Simulation summary

Crystal, Symmetry, System, Theory, Remark, Magnetic moment per atom [μB per atom]
ordered MoIn0.5Ga0.5O4, "Imm2, #44", -, PBEsol, -, 0.15
(11-20)-oriented La2FePdO6 surface, "R-3, #148", 5.6 Å film, HISS, not the ground state, 0.40
RbMgCrF6, P312, -, TASK, -, 0.33
ordered LaCoGe0.5Si0.5, "P4mm, #99", -, PBEsol, -, 0.10
(010)-oriented CoIn2 surface, "Fddd, #70", 9.4 Å film, r2SCAN, -, 0.42
YFeF6, "C2/m, #12", "two-dimensional crystal, 1 layer", HISS, -, 0.62
FeCo4Al3, "P4/mmm, #123", -, LDA, -, 0.62
Ba2HoTaO6, I4/m, -, SOGGA, -, 0.40
NiFe2Se4, -, "thin film exposing the (001) face, about 10 Å thick", r2SCAN, doubtful, 0.65
(11-20)-oriented hexagonal perovskite rubidium cobalt trichloride surface, "P63/mmc, #194", 13.8 Å film, HSE06, -, 0.60
MgFe6Ge4, -, "thin film exposing the (0001) face, about 13 Å thick (on the ordered crystal's own axes)", vdW-DF-C09, -, 0.92
Ni7Cu5, Pmm2, -, WC, -, 0.24